A pair made of Mg replacing Hf and a H interstitial in HfZrO4 in Pc, monoclinic (net spin 1 μB at charge -2 and 0 μB at charge -3) was studied in HSE06 (remark: one charge is never the lowest (negative U); the pair isn't bound at some charges; the host also self-traps holes; such energies were too low in their lab check), where its classical (Franck-Condon) emission energy for radiative hole capture at charge -3 equals 0.94 eV.